Simulation summary

Formula; Symmetry; Case; Theory; Remark; Formation enthalpy [eV]
SrPtSb; #187; neutral H interstitial, 24-atom host supercell, chemical potentials taken from the elemental phases; HSE06; doubtful: it includes the strain energy of another functional's geometry; 0.2
NbWIrO9; #143; neutral missing O atom (next to 1 Nb and 1 W), 36-atom host supercell, chemical potentials taken from the elemental phases; LDA; doubtful: it includes the strain energy of another functional's geometry; 1.4
ilmenite-type CdSnO3; -; neutral missing Cd atom, 40-atom host supercell, chemical potentials taken from the elemental phases; AM05; doubtful: it includes the strain energy of another functional's geometry; 5.6
Ca2GaBi4; I4/mmm; neutral Ca vacancy, 28-atom cell, from the pure elements; r2SCAN+SOC; -; 2.2